{"compound": "TiNbSi4", "space_group": "F222", "system": "(110) surface, 8.3 Å film", "method": "PBEsol", "workfunction [eV]": 4.26}
{"compound": "hexagonal cupric sulfide(0001)", "system": "22.0 Å thick", "method": "BLYP", "workfunction [eV]": 3.47}